{"formula": "Mn on the Ni site at the (111) twin boundary in MnP-type NiSi", "case": "solute concentration per unit boundary area: 0.88 nm⁻²", "xc": "LDA + Landauer transport", "remark": "the same calculation in r2SCAN missed its lab check on pure metals' clean boundaries; what a magnetic solute adds depends strongly on the functional; may not be converged", "RA_doped − RA_clean [fΩ m²]": 0.11, "area-specific resistance [fΩ m²]": 1.55, "⟨R⟩, average electron reflection probability [%]": 49.2, "Landauer conductance per unit area [×10¹⁵ S/m²]": 0.3169}
{"formula": "S at the (310)[001] Σ5 STGB of bcc W", "case": "interstitial solute, areal density 1.26 nm⁻²", "xc": "LAK + Landauer transport", "remark": "the same calculation in r2SCAN missed its lab check on pure metals' clean boundaries; may not be converged", "RA_doped − RA_clean [fΩ m²]": 0.13, "area-specific resistance [fΩ m²]": 1.42, "⟨R⟩, average electron reflection probability [%]": 52.0, "Landauer conductance per unit area [×10¹⁵ S/m²]": 0.3672}
{"formula": "Mg impurity in a Σ3 [11̄0](112) symmetric tilt boundary of FCC Ir", "case": "substituted for Ir, areal solute concentration 2.76 atoms/nm²", "xc": "r²SCAN + Landauer transport", "remark": "this method missed its lab check on pure metals' clean boundaries; may not be converged", "RA_doped − RA_clean [fΩ m²]": 0.205, "area-specific resistance [fΩ m²]": 0.780, "⟨R⟩, average electron reflection probability [%]": 60.9, "Landauer conductance per unit area [×10¹⁵ S/m²]": 0.7815}
{"formula": "fluorine-containing Σ = 5 (001) twist boundary in face-centred cubic Cu", "case": "substituted for Cu, areal solute concentration 1.56 atoms/nm²", "xc": "PBEsol + Landauer transport", "remark": "the same calculation in r2SCAN missed its lab check on pure metals' clean boundaries; may not be converged", "RA_doped − RA_clean [fΩ m²]": 0.087, "area-specific resistance [fΩ m²]": 0.247, "⟨R⟩, average electron reflection probability [%]": 21.5, "Landauer conductance per unit area [×10¹⁵ S/m²]": 0.8714}
{"formula": "fcc Rh Σ3(111)[11̄0] symmetric tilt GB (coherent twin) with Co solute", "case": "substituted for Rh, areal solute concentration 5.33 atoms/nm²", "xc": "LDA + Landauer transport", "remark": "the same calculation in r2SCAN missed its lab check on pure metals' clean boundaries; what a magnetic solute adds depends strongly on the functional; may not be converged", "RA_doped − RA_clean [fΩ m²]": 0.131, "area-specific resistance [fΩ m²]": 0.209, "⟨R⟩, average electron reflection probability [%]": 31.5, "Landauer conductance per unit area [×10¹⁵ S/m²]": 1.511}
{"formula": "Sn substituting for Cu at the Σ5 (310)[001] symmetric tilt grain boundary in θ-CuAl2", "case": "solute concentration per unit boundary area: 2.2 nm⁻²", "xc": "r²SCAN + Landauer transport", "remark": "this method missed its lab check on pure metals' clean boundaries; may include another fault beside the boundary; the solute changed the boundary's structure; may not be converged", "RA_doped − RA_clean [fΩ m²]": 0.151, "area-specific resistance [fΩ m²]": 0.654, "⟨R⟩, average electron reflection probability [%]": 37.7, "Landauer conductance per unit area [×10¹⁵ S/m²]": 0.5761}
{"formula": "Sn at the (101̄3)[12̄10] symmetric tilt boundary in hexagonal close-packed Ru", "case": "substituted for Ru, areal solute concentration 1.5 atoms/nm²", "xc": "r²SCAN + Landauer transport", "remark": "this method missed its lab check on pure metals' clean boundaries; may not be converged", "RA_doped − RA_clean [fΩ m²]": 0.121, "area-specific resistance [fΩ m²]": 0.439, "⟨R⟩, average electron reflection probability [%]": 43.6, "Landauer conductance per unit area [×10¹⁵ S/m²]": 0.9938}
{"formula": "Ni at the Σ11(113)[11̄0] STGB in bcc Mo", "case": "substituted for Mo, areal solute concentration 1.01 atoms/nm²", "xc": "PBEsol + Landauer transport", "remark": "the same calculation in r2SCAN missed its lab check on pure metals' clean boundaries; may not be converged", "RA_doped − RA_clean [fΩ m²]": 0.040, "area-specific resistance [fΩ m²]": 0.856, "⟨R⟩, average electron reflection probability [%]": 51.9, "Landauer conductance per unit area [×10¹⁵ S/m²]": 0.6061}